Relaxed structures from a DFT study of interstitial C at the coincidence interface of C54 TiSi2(001) with bcc Ta(110)

They can include metastable forms and reference structures, such as a clean host or a free molecule. Learned potentials proposed many of the starting structures, and made any amorphous part.

A slab (CSi72Ta60Ti36), relaxed in r2SCAN with the first 33 atoms held:
169
Lattice="7.1153 4.1324 0 -7.2 12.3972 0 0 0 33.49" pbc="T T F"
Ta 2.035 4.507 12.971
Ta -0.79 9.544 13.303
Ta -2.353 11.867 13.297
Ta -1.022 14.981 13.343
Ta 0.564 1.54 13.354
Ta 3.406 1.986 13.377
Ta -0.773 4.052 13.422
Ta 4.842 4.965 13.412
Ta -2.115 6.433 13.356
Ta 0.659 7.025 13.376
Ta 3.507 7.469 13.354
Ta -3.633 8.828 13.431
Ta 0.491 12.584 13.43
Ta 2.095 10.055 13.56
Ta -5.242 11.346 13.56
Si 4.44 3.232 15.46
Si -0.367 5.791 15.47
Si -2.848 10.268 15.456
Si -0.292 11.151 15.455
Si 2.057 1.671 15.593
Ti 2.036 4.512 15.587
Si -3.042 7.256 15.608
Si 2.013 7.353 15.588
Si -0.079 14.169 15.589
Si -0.278 2.968 15.663
Ti 6.833 4.409 15.73
Si 4.355 6.055 15.655
Ti -0.439 8.493 15.702
Ti 4.353 8.743 15.731
Ti -2.695 12.928 15.699
Ti 1.993 12.774 15.815
Si 1.973 9.988 16.05
Si -5.097 11.433 16.051
Ta 1.314 2.972 6.508
Ta 4.163 3.528 6.511
Ta -0.099 5.486 6.513
Ta 2.75 6.041 6.508
Ta 5.589 6.573 6.518
Ta -1.557 7.955 6.532
Ta 1.311 8.523 6.531
Ta 4.16 9.089 6.517
Ta -2.995 10.424 6.543
Ta -0.142 10.984 6.543
Ta 2.704 11.54 6.54
Ta -4.448 12.887 6.529
Ta -1.579 13.453 6.53
Ta 1.275 14.002 6.538
Ta -0.18 16.454 6.515
Ta 0.605 1.457 8.72
Ta -0.818 3.963 8.709
Ta 2.032 4.507 8.686
Ta 4.882 5.051 8.707
Ta -2.239 6.445 8.746
Ta 0.606 7.007 8.72
Ta 3.459 7.557 8.721
Ta -0.834 9.474 8.749
Ta -2.303 11.934 8.747
Ta -3.742 14.402 8.717
Ta -0.898 14.964 8.743
Ta -3.698 8.911 8.771
Ta 2.022 10.036 8.767
Ta -5.159 11.373 8.764
Ta 0.561 12.497 8.77
Ta 1.278 2.923 10.995
Ta 4.162 3.523 11.012
Ta 6.998 4.079 11.043
Ta -0.097 5.489 11.017
Ta 2.787 6.09 10.993
Ta 5.591 6.574 11.048
Ta -1.533 7.944 11.042
Ta 4.183 9.069 11.049
Ta -1.605 13.463 11.036
Ta 1.333 8.558 11.071
Ta -3.012 10.414 11.061
Ta -0.126 10.994 11.063
Ta 2.705 11.528 11.11
Ta -4.469 12.851 11.068
Ta 1.272 14.013 11.108
Si 3.286 3.849 17.737
Si 0.792 5.183 17.739
Ti 0.882 2.429 17.825
Si -1.467 3.816 17.805
Si 5.545 5.213 17.802
Ti -1.558 6.557 17.757
Ti 3.197 6.599 17.828
Si 0.841 7.96 17.818
Si -1.63 9.289 17.815
Si -1.505 12.121 17.806
Si -3.966 13.458 17.817
Ti -1.569 14.865 17.753
Si -3.9 7.971 17.907
Si -6.332 12.121 17.945
Si 0.765 13.444 17.899
Si 3.202 9.304 17.95
Ti -3.859 10.692 17.958
Ti 0.727 10.721 17.96
Si 5.654 3.849 19.94
Si 0.901 3.861 19.931
Si -1.587 5.177 19.94
Si 3.186 5.169 19.937
Si -1.608 13.467 19.939
Si 0.842 1.083 20.001
Ti 3.24 2.471 19.951
Ti 0.831 6.561 19.963
Ti 5.591 6.584 19.96
Si -1.509 7.955 19.952
Si 3.236 7.954 20.017
Si -3.966 9.301 20.045
Si 0.779 9.273 20.023
Ti -1.561 10.702 19.992
Ti 3.185 10.706 20.025
Si -3.91 12.139 20.009
Si 0.835 12.112 20.035
Ti 0.81 14.844 20.015
Si -0.288 1.813 22.086
Si 2.019 3.163 22.093
Ti -0.341 4.516 22.066
Ti 4.436 4.53 22.084
Si -2.666 5.893 22.121
Si 2.066 5.891 22.101
Si 4.375 7.246 22.12
Si -0.397 7.25 22.142
Ti -2.741 8.618 22.133
Si -5.098 10.032 22.124
Si -2.789 11.389 22.127
Si 1.934 11.373 22.117
Ti -5.145 12.806 22.125
Ti -0.395 12.778 22.112
Si -2.734 14.175 22.086
Si -0.437 15.519 22.091
Ti 2.011 8.625 22.157
Si -0.353 9.988 22.166
Si 4.435 3.118 24.21
Si -0.358 3.165 24.24
Ti 6.839 4.523 24.188
Si -0.241 5.835 24.159
Si 4.538 5.893 24.243
Si -3.015 7.214 24.219
Si -5.151 11.405 24.247
Si -0.408 11.387 24.242
Ti 1.972 12.775 24.241
Si -0.317 14.187 24.227
Si 2.074 1.84 24.267
Ti 2.095 4.554 24.306
Si 2.011 7.18 24.297
Ti 4.271 8.642 24.296
Si -2.763 10.016 24.261
Si 1.984 10.06 24.272
Ti -2.782 12.811 24.266
Ti -0.334 8.598 24.434
Si -1.744 6.569 26.023
Si -1.35 4.155 26.279
Si 2.017 8.564 26.304
Si -1.423 12.135 26.34
Ti -1.523 14.785 26.338
Ti 0.917 2.875 26.433
Si 3.565 3.689 26.426
Si 5.792 5.046 26.435
Ti 0.756 6.165 26.411
Ti 3.5 6.498 26.433
Si -1.685 9.653 26.399
Ti -3.932 10.814 26.385
Ti 0.788 10.787 26.402
Si -6.293 12.036 26.353
Si 0.825 13.524 26.419
Si -4.132 13.569 26.381
C 2.103 4.719 26.645
Si -4.196 8.195 26.645
Si -1.361 2.605 28.024

A slab (Si72Ta60Ti36), relaxed in r2SCAN with the first 33 atoms held:
168
Lattice="7.1153 4.1324 0 -7.2 12.3972 0 0 0 33.49" pbc="T T F"
Ta 2.035 4.507 12.971
Ta -0.79 9.544 13.303
Ta -2.353 11.867 13.297
Ta -1.022 14.981 13.343
Ta 0.564 1.54 13.354
Ta 3.406 1.986 13.377
Ta -0.773 4.052 13.422
Ta 4.842 4.965 13.412
Ta -2.115 6.433 13.356
Ta 0.659 7.025 13.376
Ta 3.507 7.469 13.354
Ta -3.633 8.828 13.431
Ta 0.491 12.584 13.43
Ta 2.095 10.055 13.56
Ta -5.242 11.346 13.56
Si 4.44 3.232 15.46
Si -0.367 5.791 15.47
Si -2.848 10.268 15.456
Si -0.292 11.151 15.455
Si 2.057 1.671 15.593
Ti 2.036 4.512 15.587
Si -3.042 7.256 15.608
Si 2.013 7.353 15.588
Si -0.079 14.169 15.589
Si -0.278 2.968 15.663
Ti 6.833 4.409 15.73
Si 4.355 6.055 15.655
Ti -0.439 8.493 15.702
Ti 4.353 8.743 15.731
Ti -2.695 12.928 15.699
Ti 1.993 12.774 15.815
Si 1.973 9.988 16.05
Si -5.097 11.433 16.051
Ta 1.315 2.972 6.508
Ta 4.163 3.528 6.511
Ta -0.099 5.486 6.513
Ta 2.75 6.041 6.508
Ta 5.59 6.573 6.518
Ta -1.557 7.956 6.532
Ta 1.312 8.523 6.531
Ta 4.16 9.088 6.517
Ta -2.995 10.424 6.543
Ta -0.142 10.984 6.543
Ta 2.704 11.54 6.54
Ta -4.448 12.886 6.529
Ta -1.579 13.453 6.53
Ta 1.275 14.002 6.538
Ta -0.18 16.454 6.515
Ta 0.605 1.456 8.72
Ta -0.818 3.963 8.709
Ta 2.032 4.507 8.686
Ta 4.882 5.051 8.708
Ta -2.239 6.445 8.746
Ta 0.606 7.007 8.72
Ta 3.459 7.557 8.721
Ta -0.834 9.474 8.749
Ta -2.303 11.934 8.747
Ta -3.742 14.402 8.717
Ta -0.898 14.964 8.743
Ta -3.698 8.911 8.771
Ta 2.022 10.036 8.766
Ta -5.159 11.373 8.764
Ta 0.561 12.497 8.77
Ta 1.278 2.923 10.995
Ta 4.162 3.523 11.012
Ta 6.998 4.078 11.043
Ta -0.097 5.489 11.017
Ta 2.787 6.09 10.993
Ta 5.591 6.574 11.048
Ta -1.533 7.944 11.042
Ta 4.183 9.069 11.049
Ta -1.605 13.463 11.036
Ta 1.333 8.558 11.071
Ta -3.012 10.414 11.061
Ta -0.126 10.994 11.063
Ta 2.705 11.528 11.111
Ta -4.469 12.851 11.068
Ta 1.272 14.013 11.108
Si 3.284 3.848 17.729
Si 0.797 5.186 17.729
Ti 0.88 2.423 17.817
Si -1.469 3.82 17.8
Si 5.546 5.209 17.799
Ti -1.553 6.564 17.757
Ti 3.198 6.604 17.824
Si 0.845 7.971 17.814
Si -1.629 9.295 17.822
Si -1.501 12.12 17.81
Si -3.969 13.448 17.812
Ti -1.573 14.86 17.757
Si -3.895 7.974 17.915
Si -6.335 12.11 17.946
Si 0.763 13.442 17.908
Si 3.206 9.314 17.952
Ti -3.86 10.685 17.963
Ti 0.731 10.726 17.966
Ti 3.249 2.463 19.934
Si 5.653 3.846 19.94
Si 0.897 3.858 19.904
Si -1.589 5.186 19.933
Si 3.191 5.171 19.922
Ti 0.824 6.567 19.941
Ti 5.594 6.586 19.949
Si 0.846 1.084 19.991
Si -1.513 7.966 19.96
Si 3.235 7.957 20.012
Si 0.78 9.277 20.03
Ti -1.557 10.706 20.005
Ti 3.185 10.708 20.041
Si -3.901 12.134 20.009
Si -1.611 13.466 19.953
Ti 0.814 14.843 20.031
Si -3.958 9.3 20.067
Si 0.843 12.111 20.052
Si 2.02 3.143 22.032
Ti -0.328 4.516 22.036
Si 2.07 5.924 22.045
Si -0.306 1.785 22.067
Ti 4.414 4.526 22.085
Si -2.647 5.904 22.141
Si -0.389 7.262 22.134
Si 4.388 7.252 22.108
Si -2.792 11.398 22.145
Ti -5.152 12.783 22.107
Ti -0.397 12.78 22.13
Si -2.739 14.19 22.109
Si -0.456 15.516 22.102
Ti -2.733 8.614 22.175
Ti 2.028 8.638 22.157
Si -5.093 10.029 22.154
Si -0.344 9.993 22.177
Si 1.944 11.379 22.153
Si -0.178 5.846 24.118
Si 2.028 1.838 24.192
Si -0.34 3.162 24.196
Ti 2.058 4.54 24.155
Ti 6.815 4.527 24.194
Si 4.524 5.9 24.219
Si -0.344 14.198 24.249
Si 4.344 3.171 24.283
Si -2.955 7.192 24.298
Si 2.072 7.174 24.301
Ti 4.323 8.643 24.304
Si -2.755 10.029 24.288
Si 2.017 10.046 24.277
Si -5.178 11.418 24.265
Si -0.391 11.395 24.261
Ti -2.769 12.827 24.3
Ti 1.977 12.793 24.303
Ti -0.302 8.601 24.448
Si -1.492 6.536 26.008
Si -1.225 4.129 26.291
Ti 1.02 5.801 26.35
Si 1.858 8.467 26.34
Si -6.297 12.13 26.347
Si -4.16 13.69 26.309
Ti -1.653 14.798 26.347
Ti 0.79 2.509 26.369
Si 3.144 4.016 26.437
Si 5.63 4.964 26.426
Si -1.644 9.7 26.411
Ti 0.865 10.822 26.385
Ti -3.911 10.865 26.396
Si -1.355 12.147 26.39
Ti 3.652 6.698 26.452
Si 0.741 13.635 26.465
Si -4.318 8.362 26.803
Si -1.314 2.554 28.031

A slab (Si72Ta60Ti36), relaxed in r2SCAN with the first 33 atoms held:
168
Lattice="7.1153 4.1324 0 -7.2 12.3972 0 0 0 33.49" pbc="T T F"
Ta 2.035 4.507 12.971
Ta -0.79 9.544 13.303
Ta -2.353 11.867 13.297
Ta -1.022 14.981 13.343
Ta 0.564 1.54 13.354
Ta 3.406 1.986 13.377
Ta -0.773 4.052 13.422
Ta 4.842 4.965 13.412
Ta -2.115 6.433 13.356
Ta 0.659 7.025 13.376
Ta 3.507 7.469 13.354
Ta -3.633 8.828 13.431
Ta 0.491 12.584 13.43
Ta 2.095 10.055 13.56
Ta -5.242 11.346 13.56
Si 4.44 3.232 15.46
Si -0.367 5.791 15.47
Si -2.848 10.268 15.456
Si -0.292 11.151 15.455
Si 2.057 1.671 15.593
Ti 2.036 4.512 15.587
Si -3.042 7.256 15.608
Si 2.013 7.353 15.588
Si -0.079 14.169 15.589
Si -0.278 2.968 15.663
Ti 6.833 4.409 15.73
Si 4.355 6.055 15.655
Ti -0.439 8.493 15.702
Ti 4.353 8.743 15.731
Ti -2.695 12.928 15.699
Ti 1.993 12.774 15.815
Si 1.973 9.988 16.05
Si -5.097 11.433 16.051
Ta 1.314 2.972 6.507
Ta 4.163 3.527 6.511
Ta -0.099 5.486 6.513
Ta 2.75 6.041 6.508
Ta 5.59 6.573 6.518
Ta -1.557 7.955 6.532
Ta 1.311 8.522 6.531
Ta 4.16 9.088 6.517
Ta -2.995 10.424 6.543
Ta -0.142 10.983 6.543
Ta 2.704 11.539 6.54
Ta -4.448 12.887 6.529
Ta -1.579 13.453 6.53
Ta 1.275 14.002 6.538
Ta -0.18 16.454 6.515
Ta 0.605 1.456 8.72
Ta -0.818 3.963 8.709
Ta 2.032 4.506 8.686
Ta 4.882 5.051 8.707
Ta -2.239 6.445 8.746
Ta 0.606 7.007 8.72
Ta 3.459 7.557 8.721
Ta -0.834 9.474 8.749
Ta -2.303 11.934 8.747
Ta -3.742 14.402 8.717
Ta -0.898 14.964 8.742
Ta -3.698 8.911 8.771
Ta 2.022 10.036 8.766
Ta -5.159 11.373 8.764
Ta 0.561 12.497 8.77
Ta 1.278 2.922 10.995
Ta 4.162 3.523 11.012
Ta 6.998 4.079 11.043
Ta -0.098 5.489 11.016
Ta 2.787 6.09 10.993
Ta 5.591 6.574 11.049
Ta -1.533 7.944 11.043
Ta 4.183 9.068 11.049
Ta -1.605 13.463 11.036
Ta 1.332 8.558 11.07
Ta -3.012 10.414 11.061
Ta -0.126 10.993 11.062
Ta 2.705 11.528 11.111
Ta -4.469 12.851 11.068
Ta 1.272 14.013 11.108
Si 3.285 3.852 17.742
Si 0.791 5.179 17.743
Ti 0.881 2.434 17.832
Si -1.466 3.817 17.815
Si 5.543 5.213 17.808
Ti -1.558 6.552 17.763
Ti 3.196 6.596 17.83
Si 0.838 7.955 17.815
Si -1.628 9.284 17.809
Si -1.504 12.128 17.797
Si -3.969 13.464 17.815
Ti -1.57 14.868 17.751
Si -3.899 7.971 17.906
Si -6.333 12.124 17.946
Si 0.767 13.449 17.896
Si 3.203 9.302 17.95
Ti -3.856 10.693 17.954
Ti 0.724 10.724 17.951
Si 5.645 3.849 19.942
Si 3.173 5.168 19.947
Si -1.502 7.951 19.949
Si -1.617 13.472 19.931
Si 0.833 1.085 20.007
Ti 3.228 2.47 19.956
Si 0.889 3.865 19.956
Si -1.582 5.171 19.96
Ti 0.839 6.559 19.962
Ti 5.587 6.581 19.976
Si 3.246 7.953 20.019
Si -3.962 9.303 20.042
Si 0.79 9.276 20.001
Ti -1.562 10.71 19.968
Ti 3.195 10.706 20.023
Si -3.914 12.139 20.003
Si 0.838 12.114 20.022
Ti 0.81 14.842 20.015
Si -0.3 1.788 22.099
Si 2.005 3.154 22.115
Ti -0.341 4.526 22.121
Ti 4.419 4.517 22.09
Si -2.67 5.9 22.139
Si 2.075 5.908 22.128
Si -0.387 7.233 22.126
Si 4.369 7.247 22.142
Ti -2.723 8.623 22.13
Ti 2.007 8.633 22.133
Si -5.083 10.039 22.13
Si -0.347 10.018 22.103
Si -2.792 11.385 22.106
Si 1.957 11.402 22.102
Ti -5.151 12.782 22.118
Ti -0.397 12.786 22.095
Si -2.742 14.175 22.083
Si -0.446 15.509 22.087
Si -0.322 3.123 24.247
Si 4.372 3.111 24.221
Ti 6.818 4.484 24.203
Si -2.929 7.253 24.248
Si 2.054 10.091 24.223
Si -0.39 11.396 24.216
Ti -2.755 12.788 24.245
Ti 1.995 12.782 24.245
Si -0.328 14.168 24.23
Si 2.083 1.779 24.251
Ti 2.026 4.543 24.343
Si -0.264 5.912 24.262
Si 4.471 5.872 24.253
Si 2 7.25 24.293
Ti 4.363 8.621 24.344
Ti -0.291 8.675 24.262
Si -2.699 10.009 24.278
Si -5.159 11.385 24.275
Si -1.833 6.256 26.088
Si -1.455 3.495 26.349
Si 2.459 8.848 26.268
Si -1.453 12.043 26.311
Ti -1.603 14.761 26.338
Ti 0.822 2.342 26.404
Si 3.311 3.683 26.447
Si 5.623 5.03 26.374
Ti 3.286 6.415 26.406
Ti 0.503 7.133 26.401
Si -1.586 9.449 26.422
Ti -3.901 10.705 26.391
Ti 0.793 10.738 26.374
Si -6.346 12.019 26.384
Si -4.054 13.465 26.355
Si 0.788 13.492 26.409
Si -4.217 8.125 26.621
Si 1.322 4.76 27.005
